DFT results

r²SCAN gives tetragonal Ba4Sr4Ca5(100) (I4/m) (slab thickness = 7.4 Å) a surface energy of 0.37 J/m².
HSE predicts that monoclinic Cs2Al2P2S(010) (C2/m) (slab thickness = 7.9 Å) has a surface energy of 0.40 J/m².
HSE predicts that hexagonal ZrNi2Sn(10-10) (P6_3/mmc) (slab thickness = 11.0 Å) (remark: doubtful: it includes the strain energy of another functional's geometry) has a surface energy of 2.19 J/m².
HSE gives hexagonal Ag5Se(10-10) (P-62m) (slab thickness = 13.1 Å) (remark: doubtful: it includes the strain energy of another functional's geometry) a surface energy of 0.51 J/m².
PET-OMAD-S (machine-learned potential) predicts that the (110) surface of LaAu2 (Imma) (7.8 Å film) has a surface energy of 0.99 J/m².
MACE-MPA-0 (machine-learned potential) gives tetragonal Rh4Pt5Zn(101) (P4/mmm) (slab thickness = 5.4 Å) a surface energy of 1.78 J/m².
HSE predicts that hexagonal Y3PtAl3Si2(10-10) (P-62m) (slab thickness = 11.8 Å) (remark: doubtful: it includes the strain energy of another functional's geometry) has a surface energy of 1.18 J/m².
GGA-PBEsol gives orthorhombic CaNiGa2(110) (Cmcm) (slab thickness = 7.4 Å) a surface energy of 1.28 J/m².
r2SCAN+D4 gives the (100) surface of Sr2CuGaO3S (P4/nmm) (3.8 Å film) (remark: doubtful: it includes the strain energy of another functional's geometry) a surface energy of 1.03 J/m².
HSE predicts that rhombohedral Hf2S3(11-20) (R-3) (slab thickness = 12.1 Å) (remark: doubtful: it includes the strain energy of another functional's geometry) has a surface energy of 0.80 J/m².
MACE-MPA-0 (machine-learned potential) gives rhombohedral Fe2CoNi(11-20) (R3m) (slab thickness = 4.9 Å) (remark: doubtful: the cells may differ in a second way, such as a distortion that only some of them made, so their differences needn't come from the stated change) a surface energy of 2.33 J/m².
WC gives orthorhombic Pb2CdS3(100) (Immm) (slab thickness = 6.0 Å) (remark: doubtful: it includes the strain energy of another functional's geometry) a surface energy of 0.82 J/m².
GGA-PBEsol gives monoclinic Sr2NbN3(001) (C2/c) (slab thickness = 18.7 Å) a surface energy of 0.92 J/m².
r2SCAN+rVV10 predicts that hexagonal cobalt monosulfide(10-10) (slab thickness = 5.7 Å) has a surface energy of 0.87 J/m².
r2SCAN+D3(BJ)-ATM gives tetragonal Lu2BiO2(101) (I4/mmm) (slab thickness = 7.2 Å) a surface energy of 1.20 J/m².
SevenNet-0 (machine-learned potential) gives orthorhombic Ag2H2F5(010) (Immm) (slab thickness = 9.6 Å) a surface energy of 0.09 J/m².
r²SCAN predicts that tetragonal Zr4TaC4(100) (I4/m) (slab thickness = 14.5 Å) has a surface energy of 2.37 J/m².
HSE03 gives tetragonal Ta2Mn(001) (I4/mmm) (slab thickness = 14.5 Å) (remark: doubtful: it includes the strain energy of another functional's geometry) a surface energy of 3.36 J/m².
HSE predicts that cubic MgIr2In(110) (Fm-3m) (slab thickness = 4.5 Å) (remark: doubtful: it includes the strain energy of another functional's geometry) has a surface energy of 1.74 J/m².
r2SCAN+SOC gives rhombohedral ZrInSeS(11-20) (R3m) (slab thickness = 3.6 Å) a surface energy of 0.49 J/m².
PET-OMAD-S (machine-learned potential) predicts that the (001) surface of PtAu4Ag4 (I4/mmm) (4.1 Å film) has a surface energy of 1.27 J/m².
r2SCAN+rVV10 gives tetragonal Y2PdAg(110) (P4/mmm) (slab thickness = 19.8 Å) a surface energy of 1.23 J/m².
EAM (force field) gives the (110) surface of Ag7Cu3 (P4mm) (4.0 Å film) a surface energy of 1.12 J/m².
r²SCAN gives trigonal CoPt2Ni2Si4(11-20) (P3m1) (slab thickness = 3.9 Å) a surface energy of 1.56 J/m².
HSE predicts that hexagonal cadmium(II) oxide(0001) (P6_3/mmc) (slab thickness = 11.8 Å) has a surface energy of 0.49 J/m². As measured, CdO (Fm-3m) has a mean surface energy of 0.5 J/m² (rough surface enthalpy from heat of dissolution of powder, heat of solution calorimetry).
r²SCAN predicts that the (10-10) surface of HfTiGe (P-62m) (12.1 Å film) has a surface energy of 2.38 J/m².
GGA-PBEsol predicts that orthorhombic Rb2AgNbS4(010) (Fddd) (slab thickness = 13.5 Å) has a surface energy of 0.21 J/m².
PET-OMAD-S (machine-learned potential) gives monoclinic CaY3Zr2N6(100) (C2/m) (slab thickness = 7.1 Å) a surface energy of 1.34 J/m².
PET-MAD-S 1.6 (machine-learned potential) predicts that tetragonal Sr3Ca4Zn(110) (P4/mmm) (slab thickness = 8.2 Å) has a surface energy of 0.46 J/m².
DFT-LDA gives cubic FeRhCoGa(110) (F-43m) (slab thickness = 8.2 Å) (remark: doubtful: it includes the strain energy of another functional's geometry) a surface energy of 2.43 J/m².
DFT-LDA gives the (110) surface of La2NSeF (C2/m) (3.8 Å film) (remark: doubtful: it includes the strain energy of another functional's geometry) a surface energy of 1.02 J/m².
MACE-MPA-0 (machine-learned potential) gives trigonal CoPtNi2Si5(11-20) (P3m1) (slab thickness = 7.5 Å) a surface energy of 1.47 J/m².